DFT results

When CrCo₂Se₄ in #111 (constrained to the Co₂CrS₄ lattice) is calculated with rVV10+SOC, the total magnetic moment per atom is 0.3 μB/atom.